DFT results

TaN (tantalum mononitride) [P-6m2, No. 187], Pt impurity, rich limits set by the pure elements or spontaneous vacancies, ignoring other compounds; r2SCAN (remark: this method missed its lab check; this route is in doubt); Q (V_N mechanism, equilibrium, Ta-rich, from the most stable site) 8.55 eV; activation energy for N-vacancy-mediated diffusion at equilibrium under N-rich conditions, referenced to the most stable site 16.51 eV